Simulation summary

Task: estimate the DFT (LDA) result for delta-WN in P$\bar{6}$m2.
Answer: density of states within about 0.2 eV of the Fermi energy 0.482 states/eV per atom and average Fermi velocity 7.380 10⁵ m/s

Task: estimate the vdW-DF2 result for rhombohedral HfZr$_4$CN$_4$ in R3m ((0001) biaxial strain, ε = -3%).
Answer: density of states within about 0.2 eV of the Fermi energy 0.306 states/eV per atom

Task: estimate the MS2 result for tetragonal ruthenium nickel germanide (RuNiGe$_2$) in P4/mmm ((001) biaxial strain, ε = +3%).
Answer: density of states within about 0.2 eV of the Fermi energy 0.542 states/eV per atom

Q: What does AM05 give for tetragonal Nb$_2$CN in P4/mmm ((001) biaxial strain, ε = +1%)?
A: The density of states within about 0.2 eV of the Fermi energy is 0.448 states/eV per atom and the average Fermi velocity is 7.874 10⁵ m/s.

Task: estimate the DFT-PBE result for orthorhombic hafnium zirconium nitride (Hf$_3$Zr$_2$N$_5$) in Immm.
Answer: density of states within about 0.2 eV of the Fermi energy 0.307 states/eV per atom

Q: What does PW91 give for trigonal Si$_2$CGe in P3m1?
A: The density of states within about 0.2 eV of the Fermi energy is 0.249 states/eV per atom and the average Fermi velocity is 5.319 10⁵ m/s.

Task: estimate the SCAN result for orthorhombic Cu$_3$PBi in Pmm2.
Answer: density of states within about 0.2 eV of the Fermi energy 0.357 states/eV per atom

Task: estimate the DFT-PBE result for tetragonal Nb-Ni-Zn compound Nb$_3$NiZn in I4mm (-0.8% strain applied along the [100] axis).
Answer: density of states within about 0.2 eV of the Fermi energy 0.705 states/eV per atom, energy relative to the unstrained structure 0.448 meV atom⁻¹ and uniaxial stress (tension positive) -0.946 GPa

Task: estimate the revPBE result for InSb in Immm.
Answer: density of states within about 0.2 eV of the Fermi energy 0.394 states/eV per atom and average Fermi velocity 12.37 10⁵ m/s

Task: estimate the DFT-r2SCAN result for orthorhombic platinum nickel silicide (PtNiSi$_2$) in Pmn2$_1$.
Answer: density of states within about 0.2 eV of the Fermi energy 0.271 states/eV per atom

Q: What does TPSS give for Nb$_2$CAs MAX phase ((0001) biaxial strain, ε = -1.5%)?
A: The density of states within about 0.2 eV of the Fermi energy is 0.376 states/eV per atom.

Q: What does DFT-r2SCAN give for a nanosheet of TiMoSe$_2$Te$_2$ (in the unit cell of WMoSe$_2$Te$_2$)?
A: The density of states within about 0.2 eV of the Fermi energy is 0.493 states/eV per atom.

Task: estimate the DFT-PBEsol result for Ti2GeSi3 in C2 (-3% biaxial strain in the (001) plane).
Answer: density of states within about 0.2 eV of the Fermi energy 0.372 states/eV per atom and average in-plane stress (tensile positive) -11.73 GPa

As measured, MnS (α, Fm-3m) at ambient pressure has an ordered moment of 5 μB (for Mn, 4.2 K).
Q: What does DFT-PBE give for alpha-MnS in Fm$\bar{3}$m (at a pressure of 6 GPa) (remark: not the ground state)?
A: The density of states within about 0.2 eV of the Fermi energy is 0.603 states/eV per atom, the average Fermi velocity is 5.757 10⁵ m/s, the spin polarization ratio near the Fermi energy is -19.39 %, the largest atomic spin magnetic moment is 3.897 μ_B, the isotropically averaged Drude plasma energy is 6.193 eV and the product of resistivity and electron mean free path, averaged over directions is 8.295 10⁻¹⁶ Ω m².

Q: What does WC give for tetragonal cesium silver fluoride (CsAgF$_3$) in I4/mcm (+2.4% (001) biaxial strain, out-of-plane dimension fixed)?
A: The density of states within about 0.2 eV of the Fermi energy is 0.217 states/eV per atom, the energy relative to the unstrained structure is 3.096 meV atom⁻¹ and the average in-plane stress (tensile positive) is 1.471 GPa.

Q: What does DFT-PBEsol give for monoclinic Ni-Al compound NiAl in C2/m ((010) biaxial strain, ε = +2%) (remark: doubtful: the average over energy may be far from the value at the Fermi level itself, and can even change the other way)?
A: The density of states within about 0.2 eV of the Fermi energy is 0.523 states/eV per atom.

Q: What does DFT-PBEsol give for NiRu in P4/mmm?
A: The density of states within about 0.2 eV of the Fermi energy is 1.356 states/eV per atom, the average Fermi velocity is 3.748 10⁵ m/s, the G$_{Hill}$ is 132.2 GPa, the Young's modulus (Voigt–Reuss–Hill average) is 343.6 GPa, the elastic tensor component C$_{11}$ is 437.2 GPa and the elastic tensor component C$_{12}$ is 212.8 GPa.

Q: What does WC give for tetragonal Al-Co-Cu compound Al$_2$CoCu in P4/mmm?
A: The density of states within about 0.2 eV of the Fermi energy is 0.465 states/eV per atom, the average Fermi velocity is 4.637 10⁵ m/s, the spin polarization ratio near the Fermi energy is 2.52 % and the largest atomic spin magnetic moment is 0.270 μ_B.

Task: estimate the PW91 result for Ge.
Answer: density of states within about 0.2 eV of the Fermi energy 0.016 states/eV per atom

Task: estimate the rSCAN result for orthorhombic W-Mo compound WMo in Cmmm ((100) biaxial strain, ε = -3%).
Answer: density of states within about 0.2 eV of the Fermi energy 0.501 states/eV per atom

Task: estimate the revPBE result for rhombohedral InAlAsSb in R3m (remark: doubtful).
Answer: density of states within about 0.2 eV of the Fermi energy 0.026 states/eV per atom

Q: What does DFT (LDA) give for TaMoC2 in P-3m1 (on the lattice of TaNbC2)?
A: The density of states within about 0.2 eV of the Fermi energy is 0.606 states/eV per atom and the average Fermi velocity is 3.460 10⁵ m/s.

Task: estimate the DFT-PBEsol result for cubic Nb-Mo compound NbMo in Pm$\bar{3}$m.
Answer: density of states within about 0.2 eV of the Fermi energy 0.559 states/eV per atom, average Fermi velocity 8.705 10⁵ m/s, G$_{Hill}$ 88.54 GPa, Young's modulus (Voigt–Reuss–Hill average) 235.8 GPa, elastic tensor component C$_{11}$ 411.4 GPa and elastic tensor component C$_{12}$ 145.0 GPa

Q: What does SCAN give for orthorhombic tantalum niobium hafnium nitride (TaNbHfN$_3$) in Amm2?
A: The density of states within about 0.2 eV of the Fermi energy is 0.409 states/eV per atom.